{"formula": "Al8 Mn3 O18", "sg": "R-3", "xc": "r²SCAN+U", "compression modulus [GPa]": 251}
{"formula": "alpha-ThSiO4", "xc": "HSE06 hybrid DFT", "calculated minimum direct band gap [eV]": 7.03}
{"formula": "Ba2 O3 Zn1", "sg": "Cmcm", "xc": "HSE06 hybrid DFT", "calculated energy band gap [eV]": 4.4}
{"formula": "Eu1 P4 Ru4 Sr1", "sg": "P4/mmm", "xc": "r2SCAN meta-GGA", "density [g/cc]": 7.10, "ΔE vs. competing phases [meV/atom]": 2, "cohesive energy [eV per atom]": 5.33, "total DOS at the Fermi energy [per eV per atom]": 0.34}